compound  symmetry  functional  formation energy [eV/atom]
Ti4AuC2Sb  P-6m2  PET-OMat-S (machine-learned potential)  -0.69
Cs2OsO2F4  C2/m  LDA  -2.45
Ag2SnGeCl6  R3  r²SCAN  -0.85
B2AsSb  R3m  PET-OMAD-S (machine-learned potential)  0.23